Simulation summary

We ran r2SCAN on r2SCAN+rVV10 geometries on 2H-WS₂ (P63/mmc) with 6.25% of the S atoms replaced by P (2.3×10²¹ cm⁻³) (layered bulk, periodic dopants (q = 0), undoped r2SCAN+rVV10 cell, w/o SOC) (remark: not checked against measurements) and found that its calculated band gap of the undoped host is 1.149 eV.